Crystal; Symmetry; System; experiment; Method; Remark; Result
monoclinic Sc₂GeSiO₇; Cm, No. 8; -; -; LDA; doubtful; hole effective mass (harmonic mean over directions) 2.922 m_0
trigonal elemental selenium; P3₁21, No. 152; biaxially strained by +1% in the (0001) plane; unstrained Se (trigonal, P3121): hole mass 1.4 m_e (density-of-states); rVV10; -; "hole effective mass (harmonic mean over directions) 0.319 m_0; E_strain 0.501 meV/atom; mean in-plane stress (negative in compression) 0.294 GPa"